Calculated properties

Within PBE, the (11-20) surface of CoFe in R-3m (7.6 Å film) is found to have a surface energy of 2.34 J/m².